Simulation summary

When an O atom (neighbours Zn at 1.96 Å (which has 5 O), In at 2.12 Å (4 O), In at 2.16 Å (5 O), In at 2.36 Å (7 O); 3.14 Å from the defect) at an O vacancy holding one H (charge 0; as H on metal; the missing O was bonded to 2 In and 1 Zn; nearest metals In at 2.0 Å, In at 2.0 Å, Zn at 2.2 Å, Ga at 2.9 Å and Ga at 3.0 Å) in non-crystalline InGaZnO4 is calculated with r2SCAN (remark: a learned potential made the glass; it may ionize in a larger cell; this form is never the stable one in HSE06), the net s spin on the atom (in its PAW sphere) is 0.008 electrons and the net p spin on the atom (in its PAW sphere) is 0.060 electrons.